Simulation summary

- TiSn4S9Se in P1, neutral S vacancy (site 5 of 9), 30-atom cell, from the pure elements: LDA (remark: doubtful: it includes the strain energy of another functional's geometry) defect formation enthalpy ΔH_f 1.74 eV
- Ca2AgCu4As3 in P-4m2, neutral antisite Cu on the As sublattice (Cu_{As}) (4-fold site), relative to the pure elements, supercell of 30 atoms: r2SCAN+D4 defect formation enthalpy ΔH_f 1.45 eV
- Ga4Al4AsSb7 in P1, neutral As-on-Ga antisite (site 1 of 4), 32-atom cell, from the pure elements: LDA (remark: doubtful: it includes the strain energy of another functional's geometry) defect formation enthalpy ΔH_f 1.30 eV
- MgPd4In3 in I4/mmm, neutral antisite Pd on the In sublattice (Pd_{In}) (8-fold site), relative to the pure elements, supercell of 32 atoms: HSE06 (remark: doubtful: it includes the strain energy of another functional's geometry) defect formation enthalpy ΔH_f 0.72 eV
- InGa6Sb7 in Cm, neutral In-on-Ga antisite (site 5 of 6), 42-atom cell, from the pure elements: HSE06 (remark: doubtful: it includes the strain energy of another functional's geometry) defect formation enthalpy ΔH_f 0.13 eV
- NbCoAl5 in P4/mmm, neutral Al vacancy (12-fold site), 28-atom cell, from the pure elements: HSE06 (remark: doubtful: it includes the strain energy of another functional's geometry) defect formation enthalpy ΔH_f 0.88 eV
- Ca2Pt3Cu in R-3m, neutral Cu-site vacancy (V_{Cu}), relative to the pure elements, supercell of 24 atoms: SevenNet-l3i5 (machine-learned potential) defect formation enthalpy ΔH_f 0.87 eV
- CrCo7 in P-6m2, neutral Co-site vacancy (V_{Co}) (site 3 of 3), Co-rich environment, 24 atoms per supercell: PBEsol (remark: doubtful) defect formation enthalpy ΔH_f 2.22 eV
- Ti2Pt3Pd3 in P6_3/mmc, neutral antisite Pt on the Pd sublattice (Pt_{Pd}), relative to the pure elements, supercell of 48 atoms: optB88-vdW (remark: doubtful: it includes the strain energy of another functional's geometry) defect formation enthalpy ΔH_f -0.22 eV
- InAl4AsSb4 in R3m, neutral Sb-site vacancy (V_{Sb}) (site 2 of 4), relative to the pure elements, supercell of 70 atoms: r2SCAN+D3(BJ) (remark: doubtful: it includes the strain energy of another functional's geometry) defect formation enthalpy ΔH_f 3.27 eV
- Ge6SSeTe4 in P1, neutral Te vacancy (site 1 of 4), 24-atom cell, from the pure elements: rev-vdW-DF2 (remark: doubtful: it includes the strain energy of another functional's geometry) defect formation enthalpy ΔH_f 2.29 eV
- Cs2IrClBr5 in I4mm, neutral Br-site vacancy (V_{Br}) (site 1 of 2), relative to the pure elements, supercell of 36 atoms: PBEsol defect formation enthalpy ΔH_f 1.48 eV
- Ti2RuPt5 in Pbam, neutral Pt-site vacancy (V_{Pt}) (site 3 of 3), relative to the pure elements, supercell of 32 atoms: r2SCAN defect formation enthalpy ΔH_f 2.38 eV
- Sr2Ir2CuSi3 in Amm2, neutral O interstitial defect (O_{i}), relative to the pure elements, supercell of 32 atoms: MACE-MPA-0 (machine-learned potential) defect formation enthalpy ΔH_f -3.41 eV
- KNa2Au3As2 in R-3m, neutral As vacancy, 32-atom cell, from the pure elements: r2SCAN defect formation enthalpy ΔH_f 2.12 eV
- Co3CuAl2 in P4mm, neutral Cu vacancy, 24-atom cell, from the pure elements: AM05 (remark: doubtful: it includes the strain energy of another functional's geometry) defect formation enthalpy ΔH_f 1.26 eV
- AuCuNi3Sn2 in P1, neutral antisite Sn on the Au sublattice (Sn_{Au}), relative to the pure elements, supercell of 35 atoms: optB88-vdW (remark: doubtful: it includes the strain energy of another functional's geometry) defect formation enthalpy ΔH_f 0.18 eV
- Cd2HgZn3Te6 in Pm, neutral Cd-site vacancy (V_{Cd}) (site 1 of 2), relative to the pure elements, supercell of 24 atoms: MACE-MPA-0 (machine-learned potential) defect formation enthalpy ΔH_f 1.58 eV
- Ga3BN3P in P3m1, neutral Ga-site vacancy (V_{Ga}) (site 1 of 3), relative to the pure elements, supercell of 32 atoms: PBEsol defect formation enthalpy ΔH_f 5.90 eV
- Sc4TiAs5 in I4/m, neutral As-site vacancy (V_{As}) (next to 5 Sc and 1 Ti), relative to the pure elements, supercell of 40 atoms: N12 (remark: doubtful: it includes the strain energy of another functional's geometry) defect formation enthalpy ΔH_f 2.89 eV
- RbSbTe2 in R-3m, neutral Te-site vacancy (V_{Te}), relative to the pure elements, supercell of 28 atoms: AM05 (remark: doubtful: it includes the strain energy of another functional's geometry) defect formation enthalpy ΔH_f 1.88 eV
- In2GaAl3Sb6 in Pm, neutral antisite Ga on the In sublattice (Ga_{In}) (site 1 of 2), relative to the pure elements, supercell of 24 atoms: r2SCAN+rVV10 (remark: doubtful: it includes the strain energy of another functional's geometry) defect formation enthalpy ΔH_f 0.07 eV
- Sc5InN6 in Pmmm, neutral N interstitial, 48-atom cell, from the pure elements: PBEsol defect formation enthalpy ΔH_f 3.51 eV
- ScHf3Al8 in P3m1, neutral antisite Sc on the Hf sublattice (Sc_{Hf}) (next to 12 Al, 3 Hf and 1 Sc), relative to the pure elements, supercell of 36 atoms: HSE06 (remark: doubtful: it includes the strain energy of another functional's geometry) defect formation enthalpy ΔH_f 0.08 eV